DFT results

[GGA-PBEsol] Ca3IrAl3Si2, (10-10)-cut slab, about 12 Å thick (on the ordered crystal's own axes), with Mg for the outermost Ca: work function φ = 4.06 eV
[vdW-DF2] Sc5IrNi4 (space group P4/mmm), (110) surface, 6.6 Å film: work function φ = 3.98 eV
[GGA-PBEsol] (100) Ru5Pt4 surface (space group #139), 8.1 Å film: work function φ = 4.72 eV
[r²SCAN+SOC] (100) V7Ru surface (space group #139), 10.5 Å film: work function φ = 4.79 eV
[r²SCAN-L] (110) protactinium(IV) oxide surface (space group #225), 3.8 Å film: work function φ = 2.32 eV
[mTASK] (010) MoPt2-type WPt2 surface, 3.9 Å film: work function φ = 4.99 eV
[rVV10] (100) BaPd2P4 surface (space group #139), 10.2 Å film: work function φ = 4.40 eV
[GGA-PBEsol] NbNiAs, (100)-cut slab, about 9 Å thick, with Ge for the outermost As: work function φ = 4.80 eV
[vdW-DF] (010) Ir2Pt surface (space group #63), 11.6 Å film: work function φ = 5.55 eV
[r²SCAN] (010) WRu6Al5 surface (space group #65), 19.0 Å film: work function φ = 4.67 eV
[MGGAC] (11-20) platinum monoboride surface (space group #164), 9.2 Å film: work function φ = 5.05 eV
[HSE12s+SOC] YTaN2 (space group Pnma), (010) surface, 8.0 Å film: work function φ = 3.49 eV